ZrNi4Cu3O12 (Im-3); r²SCAN+U; highest NQR line (O) 1.81 MHz
Sc4Mn3LaO12 (Im-3); r²SCAN+U; highest NQR line (O) 0.817 MHz
ordered K0.25Li0.75CaCl3 (Im-3); r²SCAN+rVV10; highest NQR line (Cl) 3.46 MHz
UNiBa2O6 (Fm-3m); r²SCAN+U; highest NQR line (O) 0.518 MHz
LaLi2CsI6 (R-3); r²SCAN+rVV10; highest NQR line (I) 23.7 MHz
NpCaRb2O6 (Fm-3m); r2SCAN meta-GGA; highest NQR line (O) 0.742 MHz
caesium silver antimony iodide double perovskite; r²SCAN+rVV10; highest NQR line (I) 251 MHz
Ba2CrAmO6 (Fm-3m); r²SCAN+U; highest NQR line (O) 1.09 MHz
Cs2SrCaBr6 (Fm-3m); r²SCAN+rVV10; highest NQR line (Br) 20.4 MHz
MoTlCs2Cl6 (Fm-3m); r²SCAN+U+rVV10; highest NQR line (Mo) 0.003 MHz; field gradient Vzz (Cl) 11.0 ×10²¹ V/m²; field gradient's asymmetry (Cl) 0.00; quadrupole coupling size (Cl) 21.6 MHz; highest NQR line (Cl) 10.8 MHz
LiTlNpI6 (P-31c); r²SCAN+U; highest NQR line (I) 78.0 MHz
K2LiVCl6 (Fm-3m); r²SCAN+U; highest NQR line (Cl) 9.71 MHz
NiLiRb2Cl6 (P-3m1); r²SCAN+U+rVV10; highest NQR line (Cl) 16.3 MHz
ZnAgMg2 (Pmmm); r2SCAN meta-GGA; highest NQR line (Zn) 0.302 MHz
ordered K1.5Li0.5SeO3 (P-3m1); r2SCAN meta-GGA; highest NQR line (O) 2.58 MHz
AlRhCaSi2 (I-4m2); r2SCAN meta-GGA; highest NQR line (Al) 0.184 MHz; field gradient Vzz (Si) 1.20 ×10²¹ V/m²; field gradient's asymmetry (Si) 0.68
Zn6AgIrBa2 (Fm-3m); r2SCAN meta-GGA; highest NQR line (Zn) 11.5 MHz
LiCs2SbBr6 (Fm-3m); r²SCAN+rVV10; highest NQR line (Br) 95.2 MHz